r2SCAN+U predicts that PbCo2F8 (I-42m) has an electron effective mass in the ab plane of 5.6 m_0. r2SCAN meta-GGA gives La2MgSn (P4/mmm) a n(La 5d) per atom summed over filled states of 2.4, a DOS-weighted average of E − E_F over occupied La 5d states of -1.51 eV, a n(La 4f) per atom summed over filled states of 0.1, a DOS-weighted average of E − E_F over occupied La 4f states of -0.98 eV, a n(Sn 5s) per atom summed over filled states of 1.4 and a DOS-weighted average of E − E_F over occupied Sn 5s states of -7.14 eV. r2SCAN meta-GGA gives palladium platinum boride (PdPt₅B₃) (C2/m) a ⟨ε_2^inter⟩ (800–2500 nm) of 12. r2SCAN+rVV10 gives barium phosphide (Ba₃P₄) (Fdd2) a CBM effective mass of 0.81 m_0. r2SCAN+rVV10 shifted to the HSE06 gap gives potassium barium yttrium bromide (KBaYBr₆) (P3̄1c) a refractive index perpendicular to the c axis at 589 nm of 1.77 and an index of refraction for c-polarized light (589 nm) of 1.74. r2SCAN meta-GGA gives intermetallic Ti₃PtBe₈ (R3m) a net magnetization of 0.00 μB per atom. r2SCAN meta-GGA predicts that intermetallic La₂Ni₅Cu₁₂ (R3̄m) has a net magnetization of 0.05 μB per atom. r2SCAN meta-GGA gives YRhGa6 (P4/mmm) a n(Y 4d) per atom summed over filled states of 2.0, a DOS-weighted average of E − E_F over occupied Y 4d states of -2.69 eV, a n(Rh 4d) per atom summed over filled states of 8.4, a DOS-weighted average of E − E_F over occupied Rh 4d states of -2.90 eV, a n(Ga 4s) per atom summed over filled states of 1.0 and a DOS-weighted average of E − E_F over occupied Ga 4s states of -7.08 eV. r2SCAN meta-GGA gives BaGe₆N₈ (Imm2) an a-axis hole effective mass of 0.74 m_0, a hole mass along the b-axis of 4.2 m_0 and a hole effective mass along the c axis of 5.7 m_0. r2SCAN meta-GGA gives ScHfGa2 (P4/mmm) an unscreened plasma frequency of 5.25 eV, a root-mean-square Fermi velocity of 5.55 ×10⁵ m/s, a λ × ρ_0 of 11.1 ×10⁻¹⁶ Ω m², a lowest free-carrier plasma energy of 4.51 eV, a maximum plasma energy ħω_p of 5.58 eV and a figure of merit ρλ along the optimal transport axis of 9.88 ×10⁻¹⁶ Ω m². r2SCAN meta-GGA gives Ti2MoP2 (P4/mbm) a L* (CIELAB colour) of 78, a colour parameter a* of 2, a CIELAB yellow-blue coordinate b* of 5 and a C* value in CIELAB color space of 5. r2SCAN+rVV10 gives barium plutonium sulfide (Ba₄PuS₆) (R3̄c) a m_e* (DOS) of 19 m_0, a N_C (300 K) of 2.1e+21 cm⁻³, an energy separation to the next conduction band of the same spin of 0.25 eV, an effective hole mass of 6.7 m_0, a m_h* (DOS) of 4.1 m_0 and a N_V (300 K) of 2.1e+20 cm⁻³.